r2SCAN meta-GGA predicts that Sr$_2$NiPd$_4$Ge$_3$ in P-4m2 has a Bader partial charge averaged over Sr sites of 1.41 e, a Bader partial charge averaged over Ni sites of -0.01 e, a Bader partial charge averaged over Pd sites of -0.68 e and a Bader partial charge averaged over Ge sites of -0.03 e.
r2SCAN meta-GGA predicts that ScCoCuSi$_2$ in I-4m2 has a C$_{11}$ of 219 GPa, a C$_{12}$ of 83.1 GPa, a C$_{13}$ of 98.8 GPa, a C$_{33}$ of 272 GPa, a C$_{44}$ of 89.1 GPa and a C$_{66}$ of 87.1 GPa.
r2SCAN+rVV10 gives Sr$_4$RhCuZn$_2$ in P-6m2 an EFG tensor eigenvalue V$_{zz}$ for Rh of 3.96 ×10²¹ V/m², an electric field gradient asymmetry η at the rhodium nucleus of 0.00, an EFG tensor eigenvalue V$_{zz}$ for Cu of 3.57 ×10²¹ V/m², an electric field gradient asymmetry η at the copper nucleus of 0.00, a magnitude of e²qQ/h at the Cu site of 19.0 MHz and a highest ν$_{NQR}$(Cu) of 9.48 MHz.
r2SCAN meta-GGA gives BaLaZnRuO$_6$ in I-4 a number of 3d electrons per zinc atom in filled states of 9.9, a DOS-weighted average of E − E$_{VBM}$ over occupied Zn 3d states of -5.03 eV, a number of 4d electrons per ruthenium atom in filled states of 5.6, a DOS-weighted average of E − E$_{VBM}$ over occupied Ru 4d states of -4.06 eV, a number of 2p electrons per oxygen atom in filled states of 5.0 and a DOS-weighted average of E − E$_{VBM}$ over occupied O 2p states of -2.71 eV.
r2SCAN+rVV10 gives beta-copper monoselenide an imaginary dielectric function ε$_2$ (interband only) at 0.5 eV of 52, an imaginary dielectric function ε$_2$ (interband only) at 0.75 eV of 33, an imaginary dielectric function ε$_2$ (interband only) at 1 eV of 22, an imaginary dielectric function ε$_2$ (interband only) at 1.25 eV of 17, an imaginary dielectric function ε$_2$ (interband only) at 1.5 eV of 11 and an imaginary dielectric function ε$_2$ (interband only) at 2 eV of 6.0.
r2SCAN meta-GGA predicts that (H$_3$O)LiSO$_4$ in Pna2$_1$ has a slope of E$_g$ versus pressure of 76.8 meV/GPa, a computed ∂E$_g$/∂(ln V) of -2.60 eV, a computed volume deformation potential of the minimum direct band gap of -2.60 eV and a hydrostatic bulk modulus of 33.9 GPa.
r2SCAN+rVV10 predicts that Cs$_2$RhBr$_2$F$_4$ in I4/mmm has a total magnetic moment per atom of 0.11 μB/atom.
r2SCAN meta-GGA predicts that Zr3Rh2PdZn3 in P-62m has a bulk modulus of 148 GPa.
r2SCAN+rVV10 gives C20H26MnN4O12S2 in P-1 a C$_{45}$ of 4.5 GPa, a C$_{46}$ of -3.1 GPa and a C$_{56}$ of 0.2 GPa.
r2SCAN meta-GGA predicts that Pt$_9$Al$_2$Sn in P4/mmm has a bare conduction-electron plasma energy E$_p$ of 2.91 eV, a minimum Drude plasma frequency over polarization directions of 2.15 eV, a lowest plasmon frequency of 23.42 eV, a solar absorptance at zero transmittance of 40 %, a visible transmittance T$_{vis}$ at a film thickness of 10 nm of 10 % and a spectral width of the hyperbolic regime of 0.00 eV.
r2SCAN meta-GGA predicts that TiCo4Ga5 in P4/mmm has a formation energy per atom of -0.25 eV per atom.
r2SCAN meta-GGA gives cubic Laves phase TmIr$_2$ a shear modulus μ of 97.0 GPa, a Young's modulus of elasticity of 254 GPa, a lateral contraction ratio ν of 0.31, a mass density of 17.6 g cm⁻³, a hydrostatic bulk modulus of 224 GPa and a universal anisotropy factor A$_U$ of 0.24.